Simulation summary

Calculations on F on O's site next to N on O's site in theta-Al2O3 (C2/m) (charge +1, spin 1/2, on the O site with 3 Al at a mean 1.83 Å and the O site with 3 Al at a mean 1.79 Å, about C1 symmetry, nucleus: Al with 3 O at 1.75 to 1.79 Å and 1 N at 1.84 Å, 1.84 Å from the atom with the most spin) with DFT-HSE06 (remark: the isotropic part lacks core polarization) yield a principal ²⁷Al hyperfine value (smallest in size) of -31.0 MHz, a principal ²⁷Al hyperfine value (middle in size) of -32.6 MHz and a principal ²⁷Al hyperfine value (largest in size) of -34.1 MHz.
With DFT-HSE06, we obtain for scandium incorporated on the aluminum sublattice neighboring beryllium incorporated on the aluminum sublattice in wurtzite aluminum nitride (charge 0, spin 1/2, about C1 symmetry, nucleus: Al with 4 N at 1.87 to 1.90 Å, 1.88 Å from the atom with the most spin, the lower in isotropic coupling's size of 2 such) (remark: the isotropic part lacks core polarization) a principal ²⁷Al hyperfine value (smallest in size) of -25.5 MHz, a principal ²⁷Al hyperfine value (middle in size) of -28.3 MHz and a principal ²⁷Al hyperfine value (largest in size) of -29.1 MHz.
Calculations on oxygen on the nitrogen site neighboring aluminum incorporated on the silicon sublattice in sinoite (disilicon dinitride oxide) (charge +1, spin 1/2, about C1 symmetry, nucleus: Al with 2 O at 1.67 to 1.85 Å and 2 N at 1.78 to 1.90 Å, part of the defect, 1.9 Å from the atom with the most spin) with DFT-HSE06 (remark: the isotropic part lacks core polarization) yield a principal ²⁷Al hyperfine value (smallest in size) of -25.2 MHz, a principal ²⁷Al hyperfine value (middle in size) of -27.0 MHz and a principal ²⁷Al hyperfine value (largest in size) of -27.8 MHz.
With DFT-HSE06, we obtain for interstitial sodium neighboring aluminum incorporated on the silicon sublattice in α-quartz silica (P3$_2$21, #154) (charge -1, spin 1/2, about C1 symmetry, nucleus: Al with 4 O at 1.71 to 1.78 Å, part of the defect, 3.24 Å from the atom with the most spin) (remark: this charge is never the stable one; the isotropic part lacks core polarization) a principal ²⁷Al hyperfine value (smallest in size) of 0.69 MHz, a principal ²⁷Al hyperfine value (middle in size) of 1.24 MHz and a principal ²⁷Al hyperfine value (largest in size) of 1.76 MHz.